First-principles data

Q: What does LAK on r2SCAN geometries give for an O atom (bonded to 3 Ga; 2.91 Å from the defect) at an O vacancy (charge 0; the missing O was bonded to 3 Ga; nearest metals Ga at 1.5 Å, Ga at 1.6 Å, Ga at 2.2 Å, Ga at 3.4 Å and Ga at 3.5 Å) in a-Ga2O3 (remark: such values missed their lab check; a learned potential made the glass)?
A: The quadrupole coupling C_Q of ¹⁷O is 5.02 MHz.

Q: What does HSE06 on r2SCAN geometries give for an O atom (bonded to 3 In; 2.83 Å from the defect) at an O vacancy holding one H (charge +1; as H on metal; the missing O was bonded to 3 In and 1 Ga; nearest metals Ga at 2.1 Å, In at 2.2 Å, In at 2.3 Å, In at 2.6 Å and Zn at 3.6 Å) in a-InGaZnO (In:Ga:Zn = 3:2:1) (remark: such values missed their lab check; a learned potential made the glass)?
A: The quadrupole coupling C_Q of ¹⁷O is 4.65 MHz.

Task: estimate the r2SCAN with semicore states result for an O atom (bonded to 4 In at 2.12 to 2.34 Å) in amorphous In2O3 (defect-free, quenched sample 3) (remark: such values missed their lab check; a learned potential made the glass).
Answer: quadrupole coupling C_Q of ¹⁷O 2.28 MHz

Task: estimate the HSE06 on r2SCAN geometries result for an O atom (bonded to 2 In and 2 Zn; 2.71 Å from the defect) at an O vacancy holding one H (charge +1; as H on metal; the missing O was bonded to 3 In and 1 Zn; nearest metals In at 1.8 Å, In at 2.5 Å, In at 2.8 Å, In at 2.9 Å and Zn at 3.0 Å) in low-density a-InGaZnO4 model with ρ = 5.53 g·cm⁻³ (remark: such values missed their lab check; a learned potential made the glass).
Answer: quadrupole coupling C_Q of ¹⁷O -1.37 MHz

Task: estimate the LAK on r2SCAN geometries result for an O atom (bonded to 2 In and 2 Zn; 3.09 Å from the defect) at an O vacancy holding one H (charge -1; as H on metal; the missing O was bonded to 2 In, 1 Ga and 1 Zn; nearest metals Ga at 2.0 Å, In at 2.2 Å, In at 2.2 Å, Zn at 2.3 Å and In at 3.4 Å) in a-InGaZnO (In:Ga:Zn = 5:1:3) (remark: such values missed their lab check; a learned potential made the glass; it may ionize in a larger cell; metals trap two of the electrons, and in HSE06 such forms are almost never as stable as charge +1).
Answer: quadrupole coupling C_Q of ¹⁷O 1.05 MHz

Q: What does r2SCAN meta-GGA give for an O atom (neighbours Zn at 1.93 Å (which has 4 O), Zn at 1.97 Å (3 O), In at 2.21 Å (5 O), In at 2.49 Å (5 O); 2.77 Å from the defect) at an O vacancy holding one H (charge -1; as H on metal; the missing O was bonded to 2 In and 1 Zn; nearest metals In at 1.6 Å, In at 1.8 Å, Zn at 2.3 Å, In at 3.2 Å and In at 3.3 Å) in amorphous In-Zn oxide (In:Zn = 1:1) (remark: such values missed their lab check; a learned potential made the glass; the structure isn't a minimum in HSE06; it may ionize in a larger cell; metals trap two of the electrons, and in HSE06 such forms are almost never as stable as charge +1)?
A: The quadrupole coupling C_Q of ¹⁷O is 2.73 MHz and the field-gradient asymmetry η is 0.23.

Task: estimate the LAK on r2SCAN geometries result for an O atom (bonded to 3 In and 1 Ga; 3.13 Å from the defect) at an O vacancy holding one H (charge +1; as H on metal; the missing O was bonded to 3 In; nearest metals In at 2.0 Å, In at 2.2 Å, In at 2.5 Å, Ga at 3.4 Å and In at 3.4 Å) in non-crystalline In-Ga oxide of metal composition In:Ga = 1:1 (remark: such values missed their lab check; a learned potential made the glass).
Answer: quadrupole coupling C_Q of ¹⁷O -2.31 MHz

Q: What does LAK on r2SCAN geometries give for an O atom (bonded to 4 Zn; 3.04 Å from the defect) at interstitial H (charge +1; as a hydroxyl; nearest metals Zn at 2.5 Å, In at 2.5 Å, Zn at 2.8 Å, In at 2.8 Å and Zn at 2.8 Å) in amorphous In-Ga-Zn oxide (In:Ga:Zn = 1:3:6) (remark: such values missed their lab check; a learned potential made the glass)?
A: The quadrupole coupling C_Q of ¹⁷O is 1.70 MHz.